hexagonal Ge₃LaTi [P6₃/mmc] by HISS → near-Fermi-level density of states (DOS, window half-width ≈ 0.4 eV) 0.214 states/eV per atom